Calculated properties

- BaCu3Si in P4/nmm: HSE DOS within ~0.2 eV of E_F 0.438 states/eV per atom
- tetragonal intermetallic ScPt6Ag in P4/mmm, biaxially strained by +1.6% in the (001) plane, cell otherwise fixed: r²SCAN-L DOS within ~0.2 eV of E_F 1.023 states/eV per atom, strain energy E_s 10.02 meV atom⁻¹, average in-plane normal stress (+ tensile, − compressive) 6.165 GPa
- Hf5C4O in R-3m: GGA-PBEsol DOS within ~0.2 eV of E_F 0.273 states/eV per atom, VRH shear modulus G 166.2 GPa, VRH-averaged elastic modulus E 403.9 GPa, C11 473.6 GPa, C12 110.9 GPa, C13 132.1 GPa
- Cr3Si-type Nb3Pt: GGA-PBEsol DOS within ~0.2 eV of E_F 1.265 states/eV per atom, VRH shear modulus G 89.37 GPa, VRH-averaged elastic modulus E 236.7 GPa, C11 410.8 GPa, C12 131.8 GPa, C44 65.82 GPa
- HfZr2CoNi2Al3 in Amm2, +2% biaxial strain in the (001) plane, other dimensions held: r²SCAN+SOC DOS within ~0.2 eV of E_F 0.649 states/eV per atom, strain energy E_s 12.76 meV atom⁻¹, average in-plane normal stress (+ tensile, − compressive) 6.234 GPa
- tetragonal RuFe2ZnC (ruthenium iron zinc carbide) in P4/mmm, +1.2% strain applied along the [001] axis: PBEsol+SOC DOS within ~0.2 eV of E_F 0.672 states/eV per atom, highest spin magnetic moment among all atomic sites 1.877 μB, magnitude of the largest atomic orbital magnetic moment 0.059 μB
- CaPt2GaPb in P4/nmm, -1.6% biaxial strain in the (001) plane: DFT-LDA DOS within ~0.2 eV of E_F 0.480 states/eV per atom
- VMoNi8 in P4/m, +1.6% uniaxial strain along [100]: TM DOS within ~0.2 eV of E_F 1.161 states/eV per atom
- tetragonal intermetallic Mg3PtAg2 in P4/mmm: GGA-PBEsol DOS within ~0.2 eV of E_F 0.321 states/eV per atom
- tetragonal intermetallic Ru4CuAl5 in P4/mmm, +3% strain applied along the [100] axis: GGA-PBEsol DOS within ~0.2 eV of E_F 0.600 states/eV per atom, strain energy E_s 6.317 meV atom⁻¹, uniaxial stress (tension positive) 5.273 GPa
- cubic carbon monoxide (CO) in F-43m: r²SCAN+rVV10 DOS within ~0.2 eV of E_F 0.254 states/eV per atom, average Fermi velocity 4.343 10⁵ m/s, energy relative to the P213 phase 2710 meV atom⁻¹
- rhombohedral intermetallic La4Zn2In in R-3m: SG4 DOS within ~0.2 eV of E_F 1.044 states/eV per atom